With DFT-PBEsol, we obtain for ordered Sn0.5Si1.5GeN4 (No. 6) a longitudinal speed of sound in a polycrystal of 7.504 km/s, a transverse speed of sound in a polycrystal of 4.106 km/s and an elastic Debye temperature of 595.9 K.
With PET-OMAD-S (machine-learned potential), we obtain for Nb4W3Mo2 (P-3m1) a formation energy of -0.1 eV/atom.
With DFT (r2SCAN), we obtain for CsNaOsO4 (I-4) (remark: doubtful: two programs disagree under PBEsol) an electron effective mass of 4.31 m_e.
With DFT-PBEsol, we obtain for LaRhAl4Si2 (No. 123) a density of states within about 0.2 eV of the Fermi level of 0.318 states/eV per atom, a shear modulus (Hill average) of 54.04 GPa, a Young's modulus (Hill average) of 138.7 GPa, an elastic constant C11 of 174.1 GPa, an elastic constant C12 of 70.33 GPa and an elastic constant C13 of 73.04 GPa.
Calculations on CsRb2Au3Sb2 (No. 166) (using the CsRb2Au3As2 cell parameters) with DFT-PBEsol yield a lowest optical phonon at the zone centre (negative if imaginary) of 35.58 cm⁻¹.
Calculations on Ir2PdMg3 (No. 65) with DFT (r2SCAN) yield a lowest optical phonon at the zone centre (negative if imaginary) of 61.80 cm⁻¹.
Calculations on BaMg2O3 (Immm) (-2.25% biaxial strain in the (010) plane, other dimensions held) with HSEsol yield a computed band gap of 4.6 eV.
With DFT (r2SCAN), we obtain for K2EuCdBiSb (No. 24) a magnetic moment of 1.2 μB/atom.
Calculations on HfSnS4 (No. 30) with hybrid DFT (HSE06) yield a formation energy of -0.9 eV/atom.
With DFT-PBEsol, we obtain for Ti4CrC4 (No. 87) a density of states within about 0.2 eV of the Fermi level of 0.481 states/eV per atom, a spin polarisation near the Fermi level of 20.82 %, a shear modulus (Hill average) of 157.3 GPa, a Young's modulus (Hill average) of 377.9 GPa, an elastic constant C11 of 430.8 GPa and an elastic constant C12 of 95.95 GPa.
Calculations on Sc2SeTe2 (No. 166) ([1-100], [11-20] shear strain component = +2.25%) with DFT (LDA) yield a density of states within about 0.2 eV of the Fermi level of 0.065 states/eV per atom, an energy relative to the unstrained cell of 1.465 meV/atom and a shear stress of 0.804 GPa.
With rVV10, we obtain for Cu2HgO4 (No. 141) a computed smallest direct gap of 0.858 eV.
Calculations on TaNbW3 (No. 107) with r2SCAN+rVV10 yield a density of states within about 0.2 eV of the Fermi level of 0.481 states/eV per atom.
Calculations on ordered SrSe0.25Te0.75 (No. 65) with r2SCAN+rVV10 yield a volume of 35 Å³/atom.
Calculations on KInCl4 (No. 88) with PET-MAD-S 1.6 (machine-learned potential) yield a volume of 30 Å³/atom.
With DFT (r2SCAN), we obtain for MgCdSSe (P63mc) a volume of 26 Å³/atom.